Simulation summary

Bi₂CuFeO₆ (bismuth copper iron oxide) (space group #146) was studied in r²SCAN+U, where its μ0M equals 0.29 T.